Relaxed structures from a DFT study of Fe on Mg's site in MgO (Fm-3m)

They can include metastable forms, forms that only their symmetry keeps from distorting, and reference structures, such as a clean host or a free molecule. Many lattices were held, and may come from another functional. Learned potentials proposed many of the starting structures, and made any amorphous part.

A supercell with the defect (1 Fe, 79 Mg and 80 O atoms, charge +2, net moment 4 μB), relaxed in HSE06:
160
Lattice="4.2038 8.4076 -8.4076 8.4076 8.4076 4.2038 8.4076 -8.4076 4.2038" pbc="T T T"
Mg 4.203 6.277 -6.278
O 6.292 6.32 -6.32
Mg 6.358 8.408 -6.301
O 8.401 2.099 -4.204
Mg 10.456 2.109 -4.204
O 2.102 4.204 -4.204
Mg 4.202 4.201 -4.2
O 6.297 4.211 -4.209
Mg 8.4 4.207 -4.206
O 10.533 4.183 -4.205
O 4.203 6.331 -4.22
Mg 6.309 6.305 -4.204
O 8.407 6.304 -4.211
Mg 10.507 6.315 -4.206
O 6.28 8.408 -4.228
Mg 8.415 8.408 -4.209
O 10.51 8.408 -4.208
O 8.407 10.511 -4.211
Mg 10.507 10.5 -4.206
O 10.533 12.632 -4.205
O 12.611 0 -2.304
Mg 6.306 0 -2.102
O 8.404 0 -2.108
Mg 10.457 0 -2.096
O 2.09 2.089 -2.089
Mg 4.216 2.108 -2.105
O 6.306 2.105 -2.102
Mg 8.396 2.108 -2.099
O 10.522 2.089 -2.115
Mg 12.61 2.131 -2.074
O 14.7 2.088 -2.116
O 4.201 4.207 -2.1
Mg 6.306 4.207 -2.102
O 8.411 4.207 -2.104
Mg 10.504 4.206 -2.101
O 12.608 4.186 -2.126
Mg 14.716 4.204 -2.101
O 6.306 6.313 -2.102
Mg 8.408 6.301 -2.114
O 10.507 6.305 -2.103
Mg 12.609 6.315 -2.097
O 14.707 6.301 -2.103
Mg 16.802 6.301 -2.104
Mg 6.306 8.408 -2.102
O 8.404 8.408 -2.121
Mg 10.515 8.408 -2.113
O 12.604 8.408 -2.096
Mg 14.703 8.408 -2.102
O 16.81 8.408 -2.094
Mg 8.407 10.515 -2.114
O 10.507 10.51 -2.103
Mg 12.609 10.5 -2.097
O 14.707 10.514 -2.103
Mg 16.802 10.515 -2.104
Mg 10.504 12.609 -2.101
O 12.608 12.63 -2.126
Mg 14.715 12.611 -2.101
Mg 8.409 8.408 -0.082
Mg 6.314 -2.106 0
O 8.415 -2.105 -0.001
Mg 10.506 -2.104 0.002
Fe 0 0 -0.001
O 2.088 0 0
Mg 4.252 0 0
O 6.316 0 -0.001
Mg 8.404 0 0.002
O 10.536 0 -0.021
Mg 2.155 2.109 0
O 4.21 2.099 0
Mg 6.314 2.106 0
O 8.415 2.105 -0.001
Mg 10.506 2.104 0.002
O 12.61 2.077 -0.016
Mg 14.716 2.103 0
Mg 4.212 4.207 0.003
O 6.314 4.211 0.005
Mg 8.41 4.201 -0.004
O 10.509 4.204 0
Mg 12.609 4.206 0.004
O 14.705 4.197 -0.005
Mg 16.807 4.2 -0.003
Mg 6.303 6.305 0
O 8.409 6.331 0.016
Mg 10.513 6.304 -0.002
O 12.604 6.303 0.001
Mg 14.704 6.301 0
O 16.809 6.309 0
Mg 18.864 6.298 0
O 10.483 8.408 0.021
Mg 12.615 8.408 -0.002
O 14.703 8.408 0.001
Mg 16.767 8.408 0
O 18.931 8.408 0
Mg 10.513 10.511 -0.002
O 12.604 10.512 0.001
Mg 14.705 10.514 0
Mg 12.61 0 0.082
O 4.204 -4.204 2.102
Mg 6.304 -4.203 2.101
O 8.411 -4.222 2.126
Mg 10.515 -4.201 2.101
Mg 4.217 -2.107 2.104
O 6.312 -2.107 2.103
Mg 8.41 -2.092 2.097
O 10.512 -2.103 2.103
Mg 12.612 -2.107 2.114
O 4.209 0 2.094
Mg 6.316 0 2.102
O 8.415 0 2.096
Mg 10.504 0 2.113
O 12.615 0 2.121
Mg 4.217 2.107 2.104
O 6.312 2.107 2.103
Mg 8.41 2.092 2.097
O 10.512 2.102 2.103
Mg 12.611 2.107 2.114
O 14.713 2.095 2.102
O 4.204 4.204 2.102
Mg 6.303 4.203 2.101
O 8.411 4.222 2.126
Mg 10.515 4.201 2.101
O 12.608 4.201 2.104
Mg 14.713 4.2 2.102
O 16.818 4.201 2.1
O 6.319 6.32 2.116
Mg 8.409 6.277 2.074
O 10.497 6.318 2.115
Mg 12.623 6.3 2.099
O 14.713 6.302 2.102
Mg 16.803 6.3 2.105
O 18.929 6.318 2.088
Mg 10.562 8.408 2.096
O 12.615 8.408 2.108
O 8.408 8.408 2.304
O 8.408 -6.507 4.204
O 10.486 -4.225 4.205
Mg 8.408 -4.121 4.204
O 8.407 -2.088 4.204
Mg 10.512 -2.093 4.206
O 12.612 -2.103 4.211
Mg 8.408 0 4.204
O 10.509 0 4.208
Mg 12.604 0 4.209
O 14.739 0 4.228
O 8.408 2.088 4.204
Mg 10.512 2.093 4.206
O 12.612 2.103 4.211
Mg 14.71 2.103 4.204
O 16.816 2.077 4.22
Mg 8.408 4.121 4.203
O 10.486 4.225 4.205
Mg 12.619 4.201 4.206
O 14.722 4.197 4.209
Mg 16.817 4.206 4.2
Mg 10.563 6.298 4.203
O 12.618 6.309 4.204
O 8.408 6.507 4.204
Mg 14.662 0 6.301
O 14.727 2.088 6.32
Mg 16.816 2.131 6.278

A supercell with the defect (1 Fe, 79 Mg and 80 O atoms, charge +2, net moment 2 μB), relaxed in HSE06:
160
Lattice="4.2038 8.4076 -8.4076 8.4076 8.4076 4.2038 8.4076 -8.4076 4.2038" pbc="T T T"
Mg 4.204 6.289 -6.277
O 6.292 6.316 -6.32
Mg 6.322 8.408 -6.29
O 8.418 2.083 -4.203
Mg 10.481 2.117 -4.204
O 2.102 4.204 -4.204
Mg 4.201 4.202 -4.2
O 6.301 4.205 -4.208
Mg 8.404 4.206 -4.206
O 10.534 4.185 -4.206
O 4.204 6.325 -4.215
Mg 6.308 6.303 -4.201
O 8.406 6.304 -4.212
Mg 10.505 6.316 -4.207
O 6.284 8.408 -4.22
Mg 8.408 8.408 -4.209
O 10.505 8.408 -4.212
O 8.406 10.511 -4.212
Mg 10.505 10.499 -4.207
O 10.534 12.63 -4.206
O 12.611 14.931 -4.201
O 12.612 -0.002 -2.261
Mg 6.306 0 -2.102
O 8.424 0 -2.123
Mg 10.493 0 -2.086
O 2.088 2.091 -2.088
Mg 4.206 2.105 -2.104
O 6.306 2.099 -2.102
Mg 8.405 2.105 -2.1
O 10.523 2.092 -2.115
Mg 12.611 2.118 -2.074
O 14.699 2.092 -2.115
O 4.2 4.203 -2.097
Mg 6.306 4.204 -2.102
O 8.411 4.203 -2.106
Mg 10.507 4.206 -2.1
O 12.61 4.185 -2.126
Mg 14.715 4.206 -2.099
O 6.306 6.309 -2.102
Mg 8.407 6.301 -2.113
O 10.507 6.304 -2.104
Mg 12.608 6.316 -2.097
O 14.711 6.304 -2.1
Mg 6.306 8.408 -2.102
O 8.403 8.408 -2.119
Mg 10.511 8.408 -2.113
O 12.604 8.408 -2.098
Mg 14.702 8.408 -2.103
O 16.828 8.408 -2.078
Mg 8.407 10.514 -2.113
O 10.507 10.511 -2.104
Mg 12.609 10.499 -2.097
O 14.711 10.511 -2.1
Mg 16.811 10.513 -2.103
Mg 10.507 12.609 -2.1
O 12.609 12.63 -2.127
Mg 14.715 12.609 -2.099
Mg 8.407 8.408 -0.069
Mg 6.316 -2.106 -0.001
O 8.416 -2.103 -0.002
Mg 10.508 -2.105 0.004
Fe 0 0 0
O 1.945 0.001 0
Mg 4.272 0 0
O 6.322 0 -0.004
Mg 8.413 0 0.001
O 10.533 0 -0.013
Mg 2.131 2.118 0
O 4.193 2.083 0
Mg 6.317 2.106 -0.001
O 8.416 2.103 -0.002
Mg 10.508 2.105 0.004
O 12.612 2.083 -0.011
Mg 14.716 2.105 0.002
Mg 4.208 4.206 0.003
O 6.31 4.205 0.004
Mg 8.41 4.202 -0.004
O 10.509 4.204 0
Mg 12.609 4.206 0.004
O 14.709 4.203 -0.004
Mg 16.811 4.202 -0.003
Mg 6.303 6.303 -0.002
O 8.407 6.325 0.011
Mg 10.511 6.302 -0.005
O 12.603 6.304 0.002
Mg 14.702 6.301 0.001
O 16.826 6.325 0
Mg 18.888 6.29 0
O 10.486 8.408 0.013
Mg 12.606 8.408 -0.001
O 14.697 8.408 0.004
Mg 16.747 8.408 0
O 19.074 8.407 0
Mg 10.511 10.513 -0.004
O 12.603 10.511 0.002
Mg 14.703 10.514 0.001
Mg 12.612 0 0.069
O 4.204 -4.204 2.102
Mg 6.304 -4.202 2.099
O 8.41 -4.222 2.127
Mg 10.512 -4.202 2.101
Mg 4.208 -2.105 2.103
O 6.308 -2.103 2.1
Mg 8.41 -2.091 2.097
O 10.512 -2.103 2.104
Mg 12.612 -2.106 2.113
O 4.191 0 2.078
Mg 6.317 0 2.103
O 8.415 0 2.097
Mg 10.508 0 2.113
O 12.616 0 2.119
Mg 4.208 2.105 2.103
O 6.308 2.103 2.1
Mg 8.411 2.092 2.097
O 10.512 2.103 2.104
Mg 12.612 2.106 2.113
O 14.713 2.099 2.102
O 4.204 4.204 2.102
Mg 6.304 4.202 2.099
O 8.409 4.222 2.126
Mg 10.512 4.202 2.1
O 12.608 4.205 2.106
Mg 14.713 4.204 2.102
O 16.819 4.205 2.097
O 6.319 6.316 2.115
Mg 8.408 6.29 2.074
O 10.496 6.316 2.115
Mg 12.614 6.303 2.1
O 14.713 6.309 2.102
Mg 16.813 6.303 2.104
O 18.931 6.316 2.088
Mg 10.526 8.407 2.086
O 12.595 8.408 2.123
O 8.407 8.41 2.261
O 8.408 -6.524 4.201
O 10.485 -4.222 4.206
Mg 8.408 -4.117 4.204
O 8.408 -2.086 4.204
Mg 10.514 -2.092 4.207
O 12.613 -2.103 4.212
Mg 8.408 0 4.204
O 10.514 0 4.212
Mg 12.611 0 4.209
O 14.735 0 4.22
O 8.408 2.086 4.204
Mg 10.514 2.092 4.207
O 12.613 2.103 4.212
Mg 14.711 2.105 4.201
O 16.815 2.083 4.215
Mg 8.408 4.117 4.204
O 10.485 4.222 4.206
Mg 12.615 4.202 4.206
O 14.718 4.203 4.208
Mg 16.818 4.206 4.2
Mg 10.538 6.29 4.204
O 12.601 6.325 4.203
Mg 12.607 -2.105 6.304
Mg 14.696 0 6.29
O 14.727 2.091 6.32
Mg 16.815 2.118 6.277
